DFT results

With DFT-r2SCAN, we obtain for In₂O₃ (Ia-3) doped with selenium to 9.5×10²⁰ cm⁻³ (2.08% of the oxygen sites) (periodic array of neutral dopants, at the undoped r2SCAN lattice, no spin-orbit coupling) (remark: not checked against measurements) a computed mean energy of the second-lowest impurity band in the gap (above the valence band edge) of 0.71 eV, a computed bottom of the second-lowest impurity band in the gap (above the valence band edge) of 0.69 eV, a computed top of the second-lowest impurity band in the gap (above the valence band edge) of 0.73 eV, a filling of the second-lowest impurity band in the gap of 100 %, a share on Se of the second-lowest impurity band in the gap of 29 % and a share on Se's neighbors of the second-lowest impurity band in the gap of 7 %. Calculations on Cd-doped 4H-SiC (P6₃mc, 1.3×10²¹ cm⁻³, 2.78% of C sites substituted) (periodic array of neutral dopants, site beside 4 Si (hexagonal), at the undoped r2SCAN lattice, site symmetry 3m, no spin-orbit coupling) with TASK on r2SCAN geometries (remark: not checked against measurements; another form is close in energy, and other methods may prefer it) yield a computed mean energy of the second-lowest impurity band in the gap (above the valence band edge) of 2.15 eV, a computed bottom of the second-lowest impurity band in the gap (above the valence band edge) of 1.80 eV, a computed top of the second-lowest impurity band in the gap (above the valence band edge) of 2.86 eV, a filling of the second-lowest impurity band in the gap of 81 %, a share on Cd of the second-lowest impurity band in the gap of 31 % and a share on Cd's neighbors of the second-lowest impurity band in the gap of 29 %. With HSE06 on r2SCAN geometries, we obtain for Bi-substituted GaN (P63mc, N-site dopant fraction 6.25%, dopant concentration 2.7×10²¹ cm⁻³) (periodic array of neutral dopants, at the undoped r2SCAN lattice, no spin-orbit coupling) (remark: not checked against measurements) a computed mean energy of the second-lowest impurity band in the gap (above the valence band edge) of 1.49 eV, a computed bottom of the second-lowest impurity band in the gap (above the valence band edge) of 1.25 eV, a computed top of the second-lowest impurity band in the gap (above the valence band edge) of 2.94 eV, a filling of the second-lowest impurity band in the gap of 100 %, a share on Bi of the second-lowest impurity band in the gap of 37 % and a share on Bi's neighbors of the second-lowest impurity band in the gap of 22 %. Calculations on In₂O₃ (Ia-3) doped with arsenic to 9.5×10²⁰ cm⁻³ (3.12% of the indium sites) (periodic array of neutral dopants, site beside 6 O, at the undoped r2SCAN lattice, site symmetry 1, no spin-orbit coupling) with HSE06 on r2SCAN geometries (remark: not checked against measurements; another form is close in energy, and other methods may prefer it) yield a computed mean energy of the second-lowest impurity band in the gap (above the valence band edge) of 1.52 eV, a computed bottom of the second-lowest impurity band in the gap (above the valence band edge) of 1.31 eV, a computed top of the second-lowest impurity band in the gap (above the valence band edge) of 1.55 eV, a filling of the second-lowest impurity band in the gap of 100 %, a share on As of the second-lowest impurity band in the gap of 27 % and a share on As's neighbors of the second-lowest impurity band in the gap of 57 %.